Calculated properties

PbCO4 (space group P4/nbm, tetragonal)
functional: MACE-MPA-0 (machine-learned potential)
energy of formation: -0.99 eV/atom

MoHfS5 (space group I4mm, tetragonal)
functional: GGA-PBEsol
energy of formation: -0.45 eV/atom

Ni3Nd4Si (space group R32, rhombohedral)
functional: GGA-PBE
energy of formation: -0.30 eV/atom

SnMo3Te8 (space group P-6m2, hexagonal)
functional: r2SCAN+rVV10
energy of formation: -0.18 eV/atom

Ga5AlP3As3 (space group Cm)
functional: LDA
remark: doubtful: it includes the strain energy of another functional's geometry
energy of formation: -0.39 eV/atom

Zn2Cd2S3Te (space group Pmmm, orthorhombic)
functional: GGA-PBEsol
energy of formation: -0.34 eV/atom

AuAg2Sb3 (space group Amm2)
functional: GGA-PBE
remark: doubtful: it includes the strain energy of another functional's geometry
energy of formation: 0.18 eV/atom

CrWMoN3 (space group P3m1, trigonal)
functional: LDA
remark: doubtful: it includes the strain energy of another functional's geometry
energy of formation: -0.71 eV/atom

NaO3Cl (space group P21/m, monoclinic)
functional: rSCAN
energy of formation: -0.76 eV/atom
measured: NaO3Cl (P213): formation enthalpy -358.6 kJ/mol (298 K)

HoCr6Al6 (space group Immm)
functional: GGA-PBE
energy of formation: -0.11 eV/atom

Ga2GeSiO7 (space group Cm)
functional: LDA
remark: doubtful: it includes the strain energy of another functional's geometry
energy of formation: -2.31 eV/atom

Sr2GeMnO6 (space group P-3m1, trigonal)
functional: GGA-PBEsol
remark: not the ground state
energy of formation: -2.27 eV/atom